DFT results

NaAgIn2S4 (I-4) by MACE-MPA-0+D3(BJ) (machine-learned potential) (remark: without LO-TO splitting) => highest Γ-point phonon frequency 320 1/cm